Simulation summary

## [Pd(C3H4N2)2(H2O)2]²⁺ complex in water, square planar, singlet, ligand bound by 2 ring N, protonated at ring N ×2; ligand, in any protonation state: imidazole
B3LYP-D4/C-PCM with no outer waters results
d(Pd–N_ring): 1.985 Å
Pd–Ow bond distance: 2.091 Å